PBEsol predicts that PbAl2S4 in Cccm has a maximum first-shell bond length around aluminum of 2.293 Å.
HSE06@PBE predicts that AgAsNF in R3m has a theoretical E_g^dir of 2.374 eV.
optB88-vdW gives D022 VPt3 (-3% [110] uniaxial strain, lateral dimensions fixed) a D(E) averaged from about 0.2 eV below to about 0.2 eV above E_F of 0.861 states/eV per atom, a mean Fermi velocity ⟨v_F⟩ of 3.353 10⁵ m/s, a spin polarization near the Fermi level of 26.72 % and a highest spin magnetic moment among all atomic sites of 0.550 Bohr magnetons. In the lab, unstrained VPt3 (phase not stated) shows an ordered moment of 1 μB (for V, 1.7 K, atomically ordered).
PET-OMat-S (machine-learned potential) predicts that ThIr in Cmcm has a bulk modulus K of 129 GPa.